First-principles data

Calculations on lead at the aluminum position in sodalite-type tetracalcium trialuminate (site fraction 1/12) with DFT-PBEsol yield a calculated E_LUMO − E_HOMO of 0.266 eV.

Calculations on Au substituting for Sn (next to 3 S and 3 Se) in Pb3Sn3S4Se2 in P-1 (1 in 9) with DFT (r2SCAN) yield a calculated E_LUMO − E_HOMO of 0.000 eV.

With hybrid DFT (HSE06), we obtain for chlorine at the sulfur position in a sheet of Ta2S (site fraction 1/8) a calculated E_LUMO − E_HOMO of 0.000 eV.

With vdW-DF2, we obtain for a neutral In-on-Ga antisite (site 1 of 3) in In4Ga3N7 in R3m (42-atom cell) a calculated E_LUMO − E_HOMO of 0.019 eV.

Calculations on arsenic at the antimony position (next to 4 Ga) in InGa3Sb4 in Pmm2 (site fraction 1/16) with PBEsol+D3 (remark: doubtful: the k-points may have missed a band edge, or a crossing of bands) yield a calculated E_LUMO − E_HOMO of 0.043 eV.

Calculations on a neutral Zn-on-Mo antisite in ZnMoN2 in P63mc (32-atom cell) with optB88-vdW yield a calculated E_LUMO − E_HOMO of 0.000 eV.

With hybrid DFT (HSE06), we obtain for gold at the magnesium position in geikielite (magnesium titanate) (site fraction 1/8) a calculated E_LUMO − E_HOMO of 2.007 eV, a total magnetization of the cell of 1 μ_B and a maximum local spin moment of 0.553 μ_B.

Calculations on a neutral arsenic antisite on the antimony site (site 1 of 2) in In7PAs4Sb2 in P1 (cell size N_atoms = 28) with hybrid DFT (HSE06) yield a calculated E_LUMO − E_HOMO of 0.104 eV.

With DFT (r2SCAN), we obtain for a neutral vacancy on the germanium sublattice in SiGe in P4122 (cell size N_atoms = 64) a calculated E_LUMO − E_HOMO of 0.000 eV.

Calculations on bismuth at the selenium position in magnesium selenide in P42/mnm (site fraction 1/16) with DFT (r2SCAN) yield a calculated E_LUMO − E_HOMO of 0.845 eV.

With DFT (r2SCAN), we obtain for a neutral titanium antisite on the sulfur site (3-fold site) in a sheet of titanium trisulfide (cell size N_atoms = 32) a calculated E_LUMO − E_HOMO of 0.150 eV.

With hybrid DFT (HSE06), we obtain for ruthenium at the titanium position in Ruddlesden-Popper strontium orthotitanate in I4/mmm (site fraction 1/5) a calculated E_LUMO − E_HOMO of 2.006 eV, a total magnetization of the cell of 2 μ_B and a maximum local spin moment of 1.507 μ_B.

Calculations on Zn substituting for Ga (site 2 of 3) in Ga3Al3AsSb5 in P3m1 (1 in 12) with hybrid DFT (HSE06) yield a calculated E_LUMO − E_HOMO of 0.000 eV.

With DD-RSH-CAM, we obtain for a neutral vacancy on the manganese sublattice in manganese tetrachloride in C2/c (cell size N_atoms = 30) a calculated E_LUMO − E_HOMO of 0.999 eV, a total magnetization of the cell of 13 μ_B and a maximum local spin moment of 3.614 μ_B.

With DFT (LDA), we obtain for Tl substituting for Sn (next to 4 Si) in Sn3Ge3Si2 in Pmm2 (1 in 12) a calculated E_LUMO − E_HOMO of 0.000 eV.

Calculations on a neutral Co-on-Sb antisite in CoSb2O6 in P-31m (27-atom cell) with DFT (LDA) (remark: not the ground state) yield a calculated E_LUMO − E_HOMO of 0.000 eV.

Calculations on Mn substituting for Lu in fergusonite LuNbO4 in C2/c (1 in 4) with DFT-PBEsol yield a calculated E_LUMO − E_HOMO of 0.743 eV.

With DD-r2SCANH, we obtain for a neutral tellurium antisite on the molybdenum site in WMoS3Te in R3m (cell size N_atoms = 54) (remark: doubtful: the moment doesn't fit the electron count, so bands are partly filled on this k-mesh) a calculated E_LUMO − E_HOMO of 0.000 eV, a total magnetization of the cell of 1 μ_B and a maximum local spin moment of 0.164 μ_B.

Calculations on a neutral vacancy on the indium sublattice (site 1 of 6) in In2NP in Cm (cell size N_atoms = 36) with hybrid DFT (HSE06) yield a calculated E_LUMO − E_HOMO of 0.000 eV.

Calculations on arsenic at the selenium position in SiSSe in Cmmm (site fraction 1/16) with HSE12s yield a calculated E_LUMO − E_HOMO of 1.839 eV, a total magnetization of the cell of 1 μ_B and a maximum local spin moment of 0.397 μ_B.

With DD-r2SCANH, we obtain for Zn substituting for Cu in CuAlCl4 in I-4 (20% Zn) a calculated E_LUMO − E_HOMO of 3.378 eV, a total magnetization of the cell of 1 μ_B and a maximum local spin moment of 0.493 μ_B.

With hybrid DFT (HSE06), we obtain for a neutral Ga-on-P antisite (site 3 of 5) in Ga4BP5 in R3m (40-atom cell) a calculated E_LUMO − E_HOMO of 0.000 eV.

Calculations on antimony at the indium position (4-fold site) in tetragonal indium monotelluride (site fraction 1/16) with DFT (r2SCAN) yield a calculated E_LUMO − E_HOMO of 0.106 eV.

Calculations on a neutral vacancy on the phosphorus sublattice in MgCuP in F-43m (cell size N_atoms = 24) with DFT (r2SCAN) yield a calculated E_LUMO − E_HOMO of 0.000 eV.